First-principles data

Q: What does r2SCAN+rVV10 give for the potassium bismuth plutonium selenide K4BiPu3Se8 in R-3m, no. 166?
A: The Pu 5f orbital occupancy per atom is 5.3, the normalized first moment of the occupied Pu 5f projected density of states about the VBM is -0.59 eV, the Se 4p orbital occupancy per atom is 4.7 and the normalized first moment of the occupied Se 4p projected density of states about the VBM is -2.37 eV.

Task: estimate the r2SCAN meta-GGA result for Sr3Cu4Zn4 intermetallic in C2/m, no. 12.
Answer: Cu 3d orbital occupancy per atom 9.9, Cu 3d-band center vs. EF (occupied states) -2.98 eV, Zn 3d orbital occupancy per atom 10 and Zn 3d-band center vs. EF (occupied states) -7.40 eV

Task: estimate the r2SCAN+rVV10 result for the rubidium tin sulfide RbSn4S8 in C2/m, no. 12.
Answer: Rb 4p orbital occupancy per atom 6.0, Rb 4p-band center vs. EF (occupied states) -11.91 eV, Sn 5s orbital occupancy per atom 1.3, Sn 5s-band center vs. EF (occupied states) -9.02 eV, Sn 5p orbital occupancy per atom 1.9 and S 3p orbital occupancy per atom 4.6

Q: What does r2SCAN meta-GGA give for PrBe13 in Fm-3c?
A: The Pr 5d orbital occupancy per atom is 2.1 and the Pr 5d-band center vs. EF (occupied states) is -2.48 eV.

Task: estimate the r2SCAN meta-GGA result for NaYTiO4 in Pbcm.
Answer: Y 4d orbital occupancy per atom 1.2, normalized first moment of the occupied Y 4d projected density of states about the VBM -2.21 eV, Ti 3d orbital occupancy per atom 2.0, normalized first moment of the occupied Ti 3d projected density of states about the VBM -3.04 eV, O 2p orbital occupancy per atom 5.0 and normalized first moment of the occupied O 2p projected density of states about the VBM -1.94 eV

Task: estimate the r2SCAN meta-GGA result for Ge-fresnoite (Ba2TiGe2O8) in P4bm, no. 100.
Answer: Ge 4p orbital occupancy per atom 1.0, normalized first moment of the occupied Ge 4p projected density of states about the VBM -3.60 eV, O 2p orbital occupancy per atom 5.1 and normalized first moment of the occupied O 2p projected density of states about the VBM -1.77 eV

Task: estimate the r2SCAN meta-GGA result for Sc11Mg9Pt4 intermetallic in Cmmm, no. 65.
Answer: Sc 3d orbital occupancy per atom 2.0, Sc 3d-band center vs. EF (occupied states) -1.44 eV, Pt 5d orbital occupancy per atom 9.1 and Pt 5d-band center vs. EF (occupied states) -3.81 eV

Q: What does r2SCAN+U give for the rubidium manganese scandium fluoride RbMnScF6 in P312, no. 149?
A: The F 2p orbital occupancy per atom is 5.7 and the normalized first moment of the occupied F 2p projected density of states about the VBM is -3.95 eV.

Q: What does r2SCAN meta-GGA give for LiGdPtSn intermetallic in F-43m, no. 216?
A: The Sn 5s orbital occupancy per atom is 1.3, the normalized first moment of the occupied Sn 5s projected density of states about the VBM is -7.85 eV, the Sn 5p orbital occupancy per atom is 3.1 and the normalized first moment of the occupied Sn 5p projected density of states about the VBM is -2.72 eV.

Task: estimate the r2SCAN meta-GGA result for Hf6PdGa2 intermetallic in P-62m, no. 189.
Answer: Hf 5d orbital occupancy per atom 3.0, Hf 5d-band center vs. EF (occupied states) -1.67 eV, Pd 4d orbital occupancy per atom 9.0, Pd 4d-band center vs. EF (occupied states) -4.49 eV, Ga 4s orbital occupancy per atom 1.1 and Ga 4s-band center vs. EF (occupied states) -6.57 eV

Task: estimate the r2SCAN meta-GGA result for FeRh2Ir9 intermetallic in P4/mmm, no. 123.
Answer: Fe 3d orbital occupancy per atom 6.5, Fe 3d-band center vs. EF (occupied states) -3.56 eV, Rh 4d orbital occupancy per atom 8.1, Rh 4d-band center vs. EF (occupied states) -3.60 eV, Ir 5d orbital occupancy per atom 7.9 and Ir 5d-band center vs. EF (occupied states) -3.74 eV

Q: What does r2SCAN meta-GGA give for CaRh2In intermetallic in Fm-3m, no. 225?
A: The Rh 4d orbital occupancy per atom is 8.7, the Rh 4d-band center vs. EF (occupied states) is -1.71 eV, the In 5s orbital occupancy per atom is 1.2, the In 5s-band center vs. EF (occupied states) is -5.92 eV, the In 5p orbital occupancy per atom is 2.1 and the In 5p-band center vs. EF (occupied states) is -2.74 eV.

Task: estimate the r2SCAN meta-GGA result for the cesium calcium hydride Cs4Ca3H10 in I4/mmm, no. 139.
Answer: Cs 5p orbital occupancy per atom 6.0, normalized first moment of the occupied Cs 5p projected density of states about the VBM -7.59 eV, H 1s orbital occupancy per atom 1.6 and normalized first moment of the occupied H 1s projected density of states about the VBM -0.78 eV

Task: estimate the r2SCAN meta-GGA result for Yb2HfH8 in Imm2.
Answer: H 1s orbital occupancy per atom 1.1 and normalized first moment of the occupied H 1s projected density of states about the VBM -5.44 eV

Q: What does r2SCAN+rVV10 give for C6H4CuN4O2 in P21/c, no. 14?
A: The N 2p orbital occupancy per atom is 3.3, the normalized first moment of the occupied N 2p projected density of states about the VBM is -5.11 eV, the H 1s orbital occupancy per atom is 0.7 and the normalized first moment of the occupied H 1s projected density of states about the VBM is -6.37 eV.

Task: estimate the r2SCAN meta-GGA result for MgCu4Al8 intermetallic in I4/mmm, no. 139.
Answer: Cu 3d orbital occupancy per atom 9.7, Cu 3d-band center vs. EF (occupied states) -4.40 eV, Al 3p orbital occupancy per atom 2.5 and Al 3p-band center vs. EF (occupied states) -4.44 eV

Q: What does r2SCAN meta-GGA give for the tungsten boride W4B3 in C2/m, no. 12?
A: The W 5d orbital occupancy per atom is 4.9, the W 5d-band center vs. EF (occupied states) is -3.89 eV, the B 2p orbital occupancy per atom is 2.6 and the B 2p-band center vs. EF (occupied states) is -5.55 eV.

Task: estimate the r2SCAN meta-GGA result for HfZr2Pt in Imm2.
Answer: Hf 5d orbital occupancy per atom 3.1, Hf 5d-band center vs. EF (occupied states) -1.83 eV, Zr 4d orbital occupancy per atom 3.1, Zr 4d-band center vs. EF (occupied states) -1.93 eV, Pt 5d orbital occupancy per atom 8.8 and Pt 5d-band center vs. EF (occupied states) -4.13 eV

Q: What does r2SCAN+rVV10 give for the calcium zirconium selenide Ca2ZrSe4 in Pbam, no. 55?
A: The Zr 4d orbital occupancy per atom is 2.5, the Se 4p orbital occupancy per atom is 5.0 and the normalized first moment of the occupied Se 4p projected density of states about the VBM is -2.18 eV.

Task: estimate the r2SCAN+rVV10 result for the copper tin telluride Cu2SnTe3 in Cc, no. 9.
Answer: Cu 3d orbital occupancy per atom 9.8, Cu 3d-band center vs. EF (occupied states) -2.69 eV, Sn 5s orbital occupancy per atom 1.5, Sn 5s-band center vs. EF (occupied states) -8.43 eV, Sn 5p orbital occupancy per atom 2.2 and Te 5s orbital occupancy per atom 1.8

Task: estimate the r2SCAN meta-GGA result for Ba3In4Sn4 intermetallic in Immm, no. 71.
Answer: Ba 5p orbital occupancy per atom 6.0, Ba 5p-band center vs. EF (occupied states) -14.19 eV, In 5s orbital occupancy per atom 1.4, In 5s-band center vs. EF (occupied states) -5.16 eV, In 5p orbital occupancy per atom 2.0 and In 5p-band center vs. EF (occupied states) -3.26 eV

Q: What does r2SCAN meta-GGA give for AgZn3Ga12 intermetallic in C2/m, no. 12?
A: The Ag 4d orbital occupancy per atom is 9.7, the Ag 4d-band center vs. EF (occupied states) is -5.44 eV, the Zn 3d orbital occupancy per atom is 9.9, the Zn 3d-band center vs. EF (occupied states) is -7.77 eV, the Ga 4s orbital occupancy per atom is 1.3 and the Ga 4s-band center vs. EF (occupied states) is -5.77 eV.

Task: estimate the r2SCAN meta-GGA result for V4Mo intermetallic in R-3m, no. 166.
Answer: V 3d orbital occupancy per atom 3.9, V 3d-band center vs. EF (occupied states) -1.45 eV, Mo 4d orbital occupancy per atom 5.5 and Mo 4d-band center vs. EF (occupied states) -2.19 eV

Task: estimate the r2SCAN+U result for the sodium lead uranium chloride Na2PbUCl8 in P2/m, no. 10.
Answer: Pb 6s orbital occupancy per atom 2.0, normalized first moment of the occupied Pb 6s projected density of states about the VBM -6.30 eV, Pb 6p orbital occupancy per atom 1.2, U 6d orbital occupancy per atom 2.1, U 5f orbital occupancy per atom 2.7 and normalized first moment of the occupied U 5f projected density of states about the VBM -1.07 eV